At the DFT (PBEsol) level, rhombohedral antimony(0001) surface (space group R-3m, #166) (film thickness 3.7 Å) shows an ionization potential of 5.13 eV.
According to WC, rhombohedral TiNbRu4Al2(10-10) surface (space group R-3m, #166) (film thickness 5.0 Å) has a work function of 4.01 eV.